Simulation summary

## Al3NP2 in P3m1, pressurized to 5 GPa
LDA results
remark: doubtful: the gap is so narrow that the bands may be crossed or inverted
calculated bandgap energy: 0.10 eV

## Mo2Rh3Ni in P-6m2
PET-OMat-S (machine-learned potential) results
C44: 92.66 GPa
Poisson's ratio ν_H in the Hill approximation: 0.317
longitudinal sound velocity v_l (polycrystalline): 5.667 km/s
transverse elastic wave velocity in the polycrystal: 2.932 km/s
elastic Debye temperature θ_D: 404.2 K

## L12 TaRh3
LDA results
remark: without LO-TO splitting
highest Γ-point phonon frequency: 234 cm⁻¹

## SrH4O2BrCl in Cm
r2SCAN results
G_VRH: 4.70 GPa
isotropic Young's modulus in the Voigt–Reuss–Hill (VRH) scheme: 12.64 GPa
highest Gamma-point phonon wavenumber of the calculated cell: 3629 cm⁻¹
Poisson's ratio ν_H in the Hill approximation: 0.344
longitudinal sound velocity v_l (polycrystalline): 2.852 km/s
transverse elastic wave velocity in the polycrystal: 1.389 km/s

## Mn2AlPb in I4mm
PBEsol results
remark: doubtful: differences from other cells or methods may come from unequal k-meshes, smearings or other settings; without LO-TO splitting
highest Γ-point phonon frequency: 380 cm⁻¹

## Y2AlSi3 in Imm2
PBEsol+SOC results
density of states within about 0.2 eV of the Fermi energy: 0.412 states/eV per atom

## Ga3Al3P2Sb4 in P3m1
PET-MAD-S 1.6 (machine-learned potential) results
lowest zone-center optical phonon frequency (negative if imaginary): 33.86 cm⁻¹

## Cd2SnPbGe2P2As2 in P1, ε_biax = +1.6% in the (100) plane
SCAN results
density of states within about 0.2 eV of the Fermi energy: 0.096 states/eV per atom

## FeIr3 in P4/mmm
LDA results
density of states within about 0.4 eV of the Fermi energy: 1.149 states/eV per atom
largest atomic spin magnetic moment: 1.660 μ_B

## MgHfCoGa in F-43m
vdW-DF2 results
density of states within about 0.2 eV of the Fermi energy: 0.717 states/eV per atom
mean Fermi velocity ⟨v_F⟩: 3.146 10⁵ m/s

## Ge3S5Se in Cm, ε_biax = +3% in the (001) plane
rVV10 results
lowest zone-center optical phonon frequency (negative if imaginary): 62.01 cm⁻¹

## Cd4SnS5 in I4/mmm
HSE06 results
atomic volume: 21.1 A^3/atom